First-principles data

Within r²SCAN, Zr4ZnO2 [Cmcm] is found to have an absolute value of eQV_zz/h at the oxygen nucleus of 1.25 MHz and a highest zero-field quadrupole resonance frequency of the O nuclei of 0.354 MHz.
Within r²SCAN, Al2Ga3Mg [Cmmm] is found to have an absolute value of eQV_zz/h at the aluminum nucleus of 1.03 MHz and a highest zero-field quadrupole resonance frequency of the Al nuclei of 0.273 MHz.
CuAl2Cl8 [P21/c] was studied in r2SCAN+U+rVV10, where its absolute value of eQV_zz/h at the aluminum nucleus equals 8.61 MHz and its highest zero-field quadrupole resonance frequency of the Al nuclei equals 2.32 MHz.
Within r²SCAN, Al2CaZn10 [Fmmm] is found to have an absolute value of eQV_zz/h at the aluminum nucleus of 1.67 MHz and a highest zero-field quadrupole resonance frequency of the Al nuclei of 0.462 MHz.
Within r2SCAN+rVV10, Cl6GaNaZn2 [C2/c] is found to have an absolute value of eQV_zz/h at the zinc nucleus of 9.38 MHz, a highest zero-field quadrupole resonance frequency of the Zn nuclei of 2.51 MHz, a gallium electric field gradient (Vzz) of 1.18 ×10²¹ V/m², an asymmetry parameter of the electric field gradient at Ga of 0.99, an absolute value of eQV_zz/h at the gallium nucleus of 4.86 MHz and a highest zero-field quadrupole resonance frequency of the Ga nuclei of 2.80 MHz.
Sc2ZrPt9 [P4/mmm] was studied in r²SCAN, where its absolute value of eQV_zz/h at the zirconium nucleus equals 1.50 MHz and its highest zero-field quadrupole resonance frequency of the Zr nuclei equals 0.449 MHz.
Within r²SCAN, BiGaO6Sb [P-31c] is found to have an absolute value of eQV_zz/h at the gallium nucleus of 9.56 MHz, a highest zero-field quadrupole resonance frequency of the Ga nuclei of 4.78 MHz, an antimony electric field gradient (Vzz) of 5.43 ×10²¹ V/m², an asymmetry parameter of the electric field gradient at Sb of 0.00, an absolute value of eQV_zz/h at the antimony nucleus of 71.3 MHz and a highest zero-field quadrupole resonance frequency of the Sb nuclei of 21.4 MHz.
Within r²SCAN, Na2NbO2(AsO4) [C2/c] is found to have an absolute value of eQV_zz/h at the arsenic nucleus of 52.9 MHz and a highest zero-field quadrupole resonance frequency of the As nuclei of 27.5 MHz.
ZrVSe4 [C2/m] was studied in r2SCAN+rVV10, where its absolute value of eQV_zz/h at the vanadium nucleus equals 3.28 MHz and its highest zero-field quadrupole resonance frequency of the V nuclei equals 0.681 MHz.
Within r²SCAN, Au8SrZn4 [I4/mmm] is found to have an absolute value of eQV_zz/h at the zinc nucleus of 9.55 MHz and a highest zero-field quadrupole resonance frequency of the Zn nuclei of 2.68 MHz.
Ag3Br6Cl2Mo [C2/m] was studied in r2SCAN+U+rVV10, where its absolute value of eQV_zz/h at the chlorine nucleus equals 31.3 MHz and its highest zero-field quadrupole resonance frequency of the Cl nuclei equals 16.5 MHz.
CaMnO6Sb [P-31c] was studied in r2SCAN+U, where its absolute value of eQV_zz/h at the manganese nucleus equals 4.81 MHz, its highest zero-field quadrupole resonance frequency of the Mn nuclei equals 1.44 MHz, its antimony electric field gradient (Vzz) equals 5.25 ×10²¹ V/m², its asymmetry parameter of the electric field gradient at Sb equals 0.00, its absolute value of eQV_zz/h at the antimony nucleus equals 69.0 MHz and its highest zero-field quadrupole resonance frequency of the Sb nuclei equals 20.7 MHz.
Within r²SCAN, B2Cr3Ni [Fmm2] is found to have an absolute value of eQV_zz/h at the boron nucleus of 1.12 MHz and a highest zero-field quadrupole resonance frequency of the B nuclei of 0.567 MHz.
RbSe4Ta2 [C2/m] was studied in r2SCAN+rVV10, where its absolute value of eQV_zz/h at the tantalum nucleus equals 690 MHz and its highest zero-field quadrupole resonance frequency of the Ta nuclei equals 142 MHz.
Within r2SCAN+rVV10, Nb3SIBr6 [P3m1] is found to have an absolute value of eQV_zz/h at the sulfur nucleus of 3.72 MHz, a highest zero-field quadrupole resonance frequency of the S nuclei of 1.86 MHz, an iodine electric field gradient (Vzz) of -7.97 ×10²¹ V/m², an asymmetry parameter of the electric field gradient at I of 0.00, an absolute value of eQV_zz/h at the iodine nucleus of 133 MHz and a highest zero-field quadrupole resonance frequency of the I nuclei of 39.8 MHz.
Cs2HfO12Te3 [R-3m] was studied in r²SCAN, where its absolute value of eQV_zz/h at the hafnium nucleus equals 1115 MHz, its highest zero-field quadrupole resonance frequency of the Hf nuclei equals 239 MHz, its tellurium electric field gradient (Vzz) equals -18.1 ×10²¹ V/m² and its asymmetry parameter of the electric field gradient at Te equals 0.30.